Calculated properties

With DFT-r2SCAN, we obtain for Ca9O2F14 (P-3, trigonal) a C15 of -4.1 GPa. With DFT-r2SCAN, we obtain for potassium hexafluoroiridate(IV) (P-3m1, trigonal) (remark: elastically unstable) a C11 of 33.5 GPa, a C12 of 48.7 GPa, a C13 of 22.3 GPa, a C33 of 48.1 GPa, a C44 of 12.9 GPa and a C14 of -2.0 GPa. With DFT-r2SCAN, we obtain for potassium tetrafluoroindate (Pnma, orthorhombic) a C44 of 14.1 GPa, a C55 of 10.2 GPa and a C66 of 17.2 GPa. Calculations on Sr6In5Ga (Cmmm, orthorhombic) with DFT-r2SCAN yield a C44 of 31.1 GPa, a C55 of 31.8 GPa and a C66 of 9.2 GPa. Calculations on MgMnVS4 (Imm2, orthorhombic) with DFT-r2SCAN yield a C44 of 39.9 GPa, a C55 of 38.8 GPa and a C66 of 9.4 GPa. Calculations on BaSnS2 (P2_1/c, monoclinic) with r2SCAN+rVV10 yield a C46 of -3.3 GPa. With DFT-r2SCAN, we obtain for Ti4MoN4 (I4/m) a C11 of 544 GPa, a C12 of 170 GPa, a C13 of 120 GPa, a C33 of 561 GPa, a C44 of 151 GPa and a C66 of 183 GPa. With r2SCAN+U, we obtain for CrTi(PO4)2 (P1) a C44 of 65.5 GPa, a C55 of 60.6 GPa, a C66 of 60.3 GPa, a C14 of -1.1 GPa, a C15 of 8.4 GPa and a C16 of -3.9 GPa. With r2SCAN+rVV10, we obtain for CaLa5Bi6 (C2/m, monoclinic) a C11 of 78.8 GPa, a C12 of 28.6 GPa, a C13 of 40.4 GPa, a C22 of 79.2 GPa, a C23 of 40.8 GPa and a C33 of 67.1 GPa. With DFT-r2SCAN, we obtain for Ti5Si (Cmmm, orthorhombic) a C44 of 75.0 GPa, a C55 of 74.4 GPa and a C66 of 77.5 GPa. With DFT-r2SCAN, we obtain for MnPdTiSe4 (Cm, monoclinic) a C44 of 23.4 GPa, a C55 of 21.9 GPa, a C66 of 17.0 GPa, a C15 of -0.2 GPa, a C25 of -7.1 GPa and a C35 of 1.3 GPa. With DFT-r2SCAN, we obtain for H-type La2Si2O7 (P-1) a C24 of 21.2 GPa, a C25 of 14.9 GPa, a C26 of 2.0 GPa, a C34 of 26.5 GPa, a C35 of 21.3 GPa and a C36 of -3.4 GPa.